Calculated properties

## tetragonal YTaSbO in P4/nmm
SevenNet-l3i5 (machine-learned potential) results
remark: without LO-TO splitting
highest phonon wavenumber at q = 0 (without LO–TO splitting): 416 cm⁻¹

## Mg2Si2GeO8 in C2
rigid-ion Morse (force field) results
remark: without LO-TO splitting
highest phonon wavenumber at q = 0 (without LO–TO splitting): 938 cm⁻¹

## stannite Cu2ZnSiTe4
GGA-PBEsol results
remark: without LO-TO splitting
highest phonon wavenumber at q = 0 (without LO–TO splitting): 345 cm⁻¹

## orthorhombic magnesium vanadium oxide (MgVO3) in Cmcm, -2% uniaxial strain parallel to [001]
GGA-PBEsol results
remark: without LO-TO splitting
highest phonon wavenumber at q = 0 (without LO–TO splitting): 979 cm⁻¹

## orthorhombic intermetallic WCoPt in Imm2, -2% uniaxial strain parallel to [010]
GGA-PBEsol results
remark: without LO-TO splitting
highest phonon wavenumber at q = 0 (without LO–TO splitting): 234 cm⁻¹

## KSnS3 in P-1
GGA-PBEsol results
remark: without LO-TO splitting
highest phonon wavenumber at q = 0 (without LO–TO splitting): 457 cm⁻¹

## rhombohedral Na3PSe3S in R3m
GGA-PBEsol results
remark: without LO-TO splitting
highest phonon wavenumber at q = 0 (without LO–TO splitting): 515 cm⁻¹

## orthorhombic rubidium gold chloride (Rb2AuCl) in Cmcm, +2.4% uniaxial strain parallel to [010]
PET-OMAD-S (machine-learned potential) results
remark: without LO-TO splitting
highest phonon wavenumber at q = 0 (without LO–TO splitting): 130 cm⁻¹